Simulation summary

When RhPt4Cu7 (P-3m1) is calculated with DFT (r2SCAN), the DOS within ~0.4 eV of E_F is 0.531 states/eV per atom. When tetragonal MoIr2Co (100) (I4/mmm) (7.6 Å slab) is calculated with hybrid DFT (HSE06) (remark: doubtful: it includes the strain energy of another functional's geometry), the surface energy σ is 3.26 J/m2. We ran DFT (r2SCAN) on ScZr2Co (Pnma) and found that its ΔE_f is -0.14 eV atom⁻¹. When hexagonal Pd2AgZn6 (P-62m) is calculated with SevenNet-0 (machine-learned potential), the atomic volume is 15.4 Å3/atom. We ran rVV10 on tetragonal ZrPt5As (P4/mmm) and found that its DOS within ~0.4 eV of E_F is 0.432 states/eV per atom. When tetragonal Ta4WC5 (110) (I4/mmm) (8.8 Å slab) is calculated with DFT (PBEsol), the DOS within ~0.2 eV of E_F is 0.410 states/eV per atom. When orthorhombic BaSrZnAs2 (Cmc2_1) is calculated with HISS, the computed widest DOS gap near the Fermi level E_F is 1.397 eV and the computed HOMO-LUMO gap is 1.397 eV. When Ge substituting for Si (Ge_Si) (site 4 of 8) in monoclinic Hf3Ti5Si8 (Pm) (substituted fraction x = 1/16) is calculated with PET-MAD-S 1.6 (machine-learned potential), the ΔE_sub is 0.43 eV. We ran hybrid DFT (HSE06) on S substituting for O (S_O) in double perovskite Ba2ScSbO6 (substituted fraction x = 1/24) (remark: doubtful: it includes the strain energy of another functional's geometry) and found that its ΔE_sub is 4.09 eV. When monoclinic RhNbO4 (010) (P2/c) (17.1 Å slab) is calculated with DFT (LDA), the electron affinity is 6.24 eV. When tetragonal YMnFeSi2 (I-4m2) is calculated with PET-OMat-S (machine-learned potential), the bulk modulus K is 126 GPa. When monoclinic SnGe4Si (Cm) is calculated with DFT (r2SCAN), the computed smallest valence-to-conduction band gap at the same k-point is 0.405 eV. We ran DFT (r2SCAN) on the (110) surface of CuAu2Te4 (C2/m) (7.9 Å film) and found that its DOS within ~0.2 eV of E_F is 0.368 states/eV per atom. When a neutral Ni-site vacancy (V_Ni) in orthorhombic AgNiPtO4 (Imma) (simulation box of 28 atoms) is calculated with PBEsol+DMFT, the largest screened d-shell local moment in the paramagnetic phase is 1.518 Bohr magnetons and the max. d-shell μ_inst is 1.690 Bohr magnetons. We ran DFT (r2SCAN) on a neutral Au vacancy in CaAuBi2 (P4/nmm) (32-atom cell) and found that its avg. 1NN radial relaxation around the defect (+ outward, − inward) is -0.049 Å and its max. displacement of host atoms is 0.084 Å. We ran HSE12s on a neutral N vacancy (site 1 of 5) in Ga6Al2N5As3 (P1) (32-atom cell) and found that its DOS within ~0.4 eV of E_F is 0.083 states/eV per atom. We ran r2SCAN+rVV10 on Cl substituting for P (Cl_P) (8-fold site) in alpha-WP2 (Cl doping level: 12.5%) and found that its DOS within ~0.4 eV of E_F is 0.321 states/eV per atom. When tetragonal LiAlSe2 (110) (I-42d) (6.2 Å slab) is calculated with DFT (PBEsol), the IP is 5.96 eV. When cubic Rh6Al2B (Fm-3m) is calculated with DFT (r2SCAN), the DOS within ~0.2 eV of E_F is 0.665 states/eV per atom. We ran DFT (r2SCAN) on neutral antisite Te on the Cd sublattice (Te_Cd) (site 4 of 4) in rhombohedral CdZnTe2 (R3m) (supercell size: 48 atoms, reference: pure elements) (remark: doubtful: it includes the strain energy of another functional's geometry) and found that its defect formation enthalpy ΔH_f is 2.67 eV. We ran hybrid DFT (HSE06) on rhombohedral Rb2Au6SnSi (R3m) and found that its computed energy band gap is 0.15 eV. When orthorhombic AlSn4 (Ccce) is calculated with DFT (PBEsol) (remark: doubtful), the DOS within ~0.2 eV of E_F is 0.495 states/eV per atom. When tetragonal MoRu3Al2 (110) (P4/mmm) (6.3 Å slab) is calculated with hybrid DFT (HSE06), the DOS within ~0.2 eV of E_F is 0.517 states/eV per atom. We ran HISS on orthorhombic GaAlAsSb (010) (Pmm2) (10.5 Å slab) and found that its computed smallest valence-to-conduction band gap at the same k-point is 1.841 eV.